{"compound": "HfTiN (010) surface", "space_group": "Cmmm, orthorhombic", "system": "film thickness 15.1 Å", "method": "DFT (PBE)", "surface energy γ [J m⁻²]": 2.58}
{"compound": "Pb2ZrTiO6", "space_group": "Amm2", "system": "(010) surface, 16.1 Å film", "method": "DFT-LDA", "remark": "doubtful: it includes the strain energy of another functional's geometry", "surface energy γ [J m⁻²]": 0.95}
{"compound": "Y2Sc2InN5", "space_group": "C2/m", "system": "(100) surface, 14.1 Å film", "method": "PET-OMat-S+D3(BJ) (machine-learned potential)", "surface energy γ [J m⁻²]": 2.99}
{"compound": "NbSiAs (100) surface", "space_group": "P4/nmm, tetragonal", "system": "film thickness 10.4 Å", "method": "DFT (PBEsol)", "surface energy γ [J m⁻²]": 2.09}
{"compound": "A-type Lu2O3 (0001) surface", "space_group": "P-3m1, trigonal", "system": "film thickness 17.2 Å", "method": "SevenNet-l3i5 (machine-learned potential)", "surface energy γ [J m⁻²]": 0.76}
{"compound": "cubic BaCl2 (111) surface", "system": "film thickness 4.2 Å", "method": "DFT-LDA", "surface energy γ [J m⁻²]": 0.28}
{"compound": "LiAgF2 (100) surface", "space_group": "Pmn2_1, orthorhombic", "system": "film thickness 9.4 Å", "method": "PET-MAD-S 1.6 (machine-learned potential)", "surface energy γ [J m⁻²]": 0.44}
{"compound": "tetragonal LaC2 (100) surface", "space_group": "I4/mmm, tetragonal", "system": "film thickness 9.7 Å", "method": "MACE-MPA-0 (machine-learned potential)", "surface energy γ [J m⁻²]": 1.14}
{"compound": "VMoN2 (11-20) surface", "space_group": "P-6m2, hexagonal", "system": "film thickness 4.2 Å", "method": "DFT-LDA", "remark": "doubtful: it includes the strain energy of another functional's geometry", "surface energy γ [J m⁻²]": 3.24}
{"compound": "cuprite (Cu2O)", "system": "(111) surface plane, film thickness 4.9 Å", "method": "SevenNet-l3i5+D3(BJ) (machine-learned potential)", "surface energy γ [J m⁻²]": 1.16}
{"compound": "ordered Sc0.5Ga0.5N (11-20) surface", "space_group": "P3m1, trigonal", "system": "film thickness 5.0 Å", "method": "PW91", "remark": "doubtful: it includes the strain energy of another functional's geometry", "surface energy γ [J m⁻²]": 1.61}
{"compound": "γ-TiCu", "space_group": "P4/nmm", "system": "(001) surface, 5.8 Å film", "method": "DFT (PBEsol)", "surface energy γ [J m⁻²]": 2.90}
{"compound": "hcp Cu (10-11) surface", "system": "film thickness 5.9 Å", "method": "PBEsol+D3(BJ)", "remark": "doubtful: it includes the strain energy of another functional's geometry", "surface energy γ [J m⁻²]": 2.54, "measured": "Cu (Fm-3m): mean surface energy = 1.75 J/m² (in ultra high vacuum or helium)"}
{"compound": "Ir3Rh (010) surface", "space_group": "C2/m, monoclinic", "system": "film thickness 4.1 Å", "method": "DFT (PBEsol)", "surface energy γ [J m⁻²]": 3.23}
{"compound": "ordered W0.5Mo0.5N (100) surface", "space_group": "Imm2, orthorhombic", "system": "film thickness 5.7 Å", "method": "rev-vdW-DF2", "remark": "doubtful: it includes the strain energy of another functional's geometry", "surface energy γ [J m⁻²]": 2.24}
{"compound": "ordered Ta0.5Nb0.5C (11-20) surface", "space_group": "P-6m2, hexagonal", "system": "film thickness 4.5 Å", "method": "DFT (PBEsol)", "surface energy γ [J m⁻²]": 2.81}